{"compound": "KBa2Br5", "space_group": "Immm", "method": "r2SCAN+rVV10 shifted to the HSE06 gap", "n∞": 1.74, "high-frequency dielectric constant": 3.04, "real part of the complex refractive index at 589 nm": 1.78, "optical birefringence (λ → ∞)": 0.036, "birefringence at 589 nm": 0.040, "Abbe value": 32}
{"compound": "LaOsSi3", "space_group": "I4mm", "method": "r2SCAN", "elastic constant C11 [GPa]": 213, "elastic constant C12 [GPa]": 64.7, "elastic constant C13 [GPa]": 82.1, "elastic constant C33 [GPa]": 224, "elastic constant C44 [GPa]": 68.9, "elastic constant C66 [GPa]": 69.5}
{"compound": "ScRuIrSi2", "space_group": "I-4m2", "method": "r2SCAN", "rigidity modulus [GPa]": 92.9, "Young's modulus [GPa]": 239, "Poisson's ratio": 0.29, "crystal density [g/cm³]": 8.38, "bulk modulus of elasticity [GPa]": 188, "universal anisotropy index A^U": 0.31}
{"compound": "KPbPdF6", "space_group": "Imma", "method": "HSE06", "calculated direct band gap [eV]": 3.08}